Simulation summary

TASK run on urea (CH4N2O) (P-421m), at 2 GPa finished: mh* (harmonic average over directions) = 5.517 m₀
DFT-PBEsol run on WO3 (P-421m), -2.4% uniaxial strain along [001] (remark: doubtful) finished: mh* (harmonic average over directions) = 1.654 m₀
DFT-PBEsol run on KNaCdSnS4 (I-4), +0.75% shear strain between [100] and [001] finished: mh* (harmonic average over directions) = 0.838 m₀, total energy per atom referenced to zero strain = 0.056 meV atom⁻¹, shear stress τ = 0.092 GPa
rev-vdW-DF2 run on S (P3_221), P = 0.5 GPa finished: mh* (harmonic average over directions) = 1.484 m₀
r2SCAN+rVV10 run on C3H9ClSi (P21/m), at 0.5 GPa (remark: doubtful) finished: mh* (harmonic average over directions) = 1.797 m₀
DFT (LDA) run on 2H-ZnSe, -1.5% strain applied along the [11-20] axis finished: mh* (harmonic average over directions) = 0.251 m₀, total energy per atom referenced to zero strain = 1.330 meV atom⁻¹, uniaxial stress (tension positive) = -1.308 GPa [experiment: unstrained ZnSe (phase not stated): hole mass = 0.6 m_e (300 K, zincblende and wurtzite not distinguished)]
DFT-PBEsol run on anticotunnite Li2O, -0.75% strain applied along the [001] axis finished: mh* (harmonic average over directions) = 1.503 m₀, total energy per atom referenced to zero strain = 0.346 meV atom⁻¹, uniaxial stress (tension positive) = -0.997 GPa
DFT-r2SCAN run on Ba2CdBi2 (Cmc2_1) finished: mh* (harmonic average over directions) = 0.161 m₀
r2SCAN+D3(BJ) run on As2TeSeBr2 (Pm) finished: mh* (harmonic average over directions) = 1.116 m₀
PBEsol+D3(BJ) run on Cd5PbS3Se3 (P3m1), on the lattice of Cd5HgS3Se3 finished: mh* (harmonic average over directions) = 1.687 m₀
PBEsol+D3 run on cuprite Cu2O, [110]–[001] shear strain: +6.75% finished: mh* (harmonic average over directions) = 0.812 m₀ [experiment: unstrained Cu2O (Pn-3m): hole mass = 0.56 m_e]
AM05 run on CuAgAl2S2Te2 (C2), P1-type order, 50% pairs of dissimilar atoms (remark: doubtful) finished: mh* (harmonic average over directions) = 0.541 m₀
DFT-r2SCAN run on In4GaScP6 (Pmm2) finished: mh* (harmonic average over directions) = 0.332 m₀
r2SCAN+D3(BJ) run on KInP2S7 (C2) (remark: doubtful) finished: mh* (harmonic average over directions) = 1.384 m₀
rVV10 run on C10H6Ga2F4N4 (C2/m), +3% uniaxial strain along [001], other dimensions held (remark: doubtful) finished: mh* (harmonic average over directions) = 3.564 m₀
DFT-r2SCAN run on CeBr3 (P63/m) (remark: doubtful: the gap is so narrow that the bands may be inverted) finished: mh* (harmonic average over directions) = 7.400 m₀